Within SevenNet-l3i5 (machine-learned potential), FeGaAl in P42/mmc (remark: not the ground state) is found to have a B0 of 119 GPa.
SrCd₃Al₂ in P6/mmm, hexagonal was studied in GGA-PBEsol, where its B0 equals 51 GPa.
TiFeCoGe in F4̄3m, cubic (using the CrFeCoGe cell parameters) was studied in r²SCAN, where its B0 equals 265 GPa.
Ba₂Pt₂Pd₂Sb₃ in I4̄m2, tetragonal was studied in GGA-PBEsol, where its B0 equals 86 GPa.
Na₂LiCoH₆ in Fm3̄m, cubic was studied in GGA-PBEsol, where its B0 equals 44 GPa.
Ta₃Pd in Pm3̄n, cubic was studied in GGA-PBEsol, where its B0 equals 223 GPa.
Within GGA-PBEsol, BaSrScFeO₆ in F4̄3m, cubic (using the BaSrScTiO₆ cell parameters) is found to have a B0 of 116 GPa.
Y3Cu2Au in P4/mmm was studied in GGA-PBEsol, where its B0 equals 83 GPa.
MgPb₃Se₂Te₂ in R3m, rhombohedral was studied in PET-OMat-S (machine-learned potential), where its B0 equals 40 GPa.
Within GGA-PBEsol, L12 ZrIr₃ in Pm3̄m, cubic is found to have a B0 of 300 GPa.
VCoGe in F4̄3m, cubic was studied in WC, where its B0 equals 198 GPa.
silver indium selenide in P4₂/m, tetragonal was studied in SevenNet-0 (machine-learned potential), where its B0 equals 5 GPa. Experimentally, AgInSe2 (chalcopyrite, I-42d) has a bulk modulus of 42 GPa.